a mean-field microkinetic model on r2SCAN+rVV10//rev-vdW-DF2 (worse than guessing on published processes) predicts that thermal ALD of Ni on Ni(111) from Ni(acac)2, then O2, then H2 (doses: 10 Pa for 2 s then 100 Pa for 10 s then 100 Pa for 10 s, with 5 s purges, acac: acetylacetonate) (remark: this model missed its lab check; the model has no sink for the precursor's carbon, so any that stays limits growth; no sign that the precursor is stable) has a highest temperature of the ALD window, scanned from 50 to 400 °C of 400 °C. a mean-field microkinetic model on r2SCAN+rVV10//rev-vdW-DF2 (worse than guessing on published processes) predicts that the Ru(C6H6)(chd)/N2H4 thermal ALD process for Ru on Ru(10-11) (doses: 10 Pa for 2 s then 100 Pa for 10 s, with 5 s purges, chd: 1,3-cyclohexadiene) (remark: this model missed its lab check; the model has no sink for the precursor's carbon, so any that stays limits growth; no sign that the precursor is stable; near this end, growth that counts as self-limited may still rise with the dose) has a highest temperature of the ALD window, scanned from 50 to 400 °C of 400 °C. a mean-field microkinetic model on r2SCAN+rVV10//rev-vdW-DF2 (worse than guessing on published processes) gives a three-step thermal ALD process for MoSi2 with a Mo(C6H6)2 dose, a SiHCl3 dose and a H2 dose, in that order, on Mo/Si-terminated tetragonal MoSi2(110) (doses: 10 Pa for 2 s then 100 Pa for 10 s then 100 Pa for 10 s, with 5 s purges) (remark: this model missed its lab check; the model has no sink for the precursor's carbon, so any that stays limits growth; no sign that the precursor is stable; some by-products' volatility is assumed) a highest temperature of the ALD window, scanned from 50 to 400 °C of 325 °C. a mean-field microkinetic model on r2SCAN+rVV10//rev-vdW-DF2 (worse than guessing on published processes) predicts that thermal ALD of Ir on Ir(111) from IrH(PF3)4, then N2O (doses: 10 Pa for 2 s then 100 Pa for 10 s, with 5 s purges) (remark: this model missed its lab check; the window has gaps; near this end, growth that counts as self-limited may still rise with the dose) has a highest temperature of the ALD window, scanned from 50 to 400 °C of 400 °C. a mean-field microkinetic model on r2SCAN+rVV10//rev-vdW-DF2 (worse than guessing on published processes) predicts that thermal ALD of Pt on Pt(111) from Pt(CH3)3Cp, then H2 (doses: 10 Pa for 2 s then 100 Pa for 10 s, with 5 s purges) (remark: this model missed its lab check; the precursor already loosens a ligand as it lands; the model has no sink for the precursor's carbon, so any that stays limits growth; no sign that the precursor is stable; the window has gaps) has a highest temperature of the ALD window, scanned from 50 to 400 °C of 400 °C. a mean-field microkinetic model on RPBE//rev-vdW-DF2 (worse than guessing on published processes) predicts that thermal ALD of Mo on Mo(111) from MoH2Cp2, then HCOOH (doses: 10 Pa for 2 s then 100 Pa for 10 s, with 5 s purges) (remark: this model missed its lab check; the precursor already loosens a ligand as it lands; the model has no sink for the precursor's carbon, so any that stays limits growth; no sign that the precursor is stable; saturation is unsure, as dense layers rebuild the surface) has a highest temperature of the ALD window, scanned from 50 to 400 °C of 400 °C.